Computed values

DD-PBE0 on HSE06 geometries run on alpha-alumina, Al-site Ru, spin-1/2 center with charge -2 and roughly C1 symmetry (remark: this charge is never the stable one) finished: spin population summed over all Al atoms = 0.00 electrons, spin population summed over all O atoms = 0.18 electrons, spin population summed over all Ru atoms = 0.82 electrons